Computed values

Task: estimate the mBJ result for Sc2InYN4 (Cmmm).
Answer: theoretical band-gap energy 1.6 eV

Task: estimate the PBEsol+D3(BJ) result for perovskite KMgF3 (Pm-3m) (under 3 GPa pressure).
Answer: me* 0.51 m_0